First-principles data

formula & symmetry & method & ΔH_f [eV atom⁻¹] \\
\hline
cubic CoPt3Al4 & Im-3m, #229 & PET-OMat-S (machine-learned potential) & -0.8 \\
rhombohedral Y2TeS & R3m, #160 & r2SCAN+rVV10 & -2.0 \\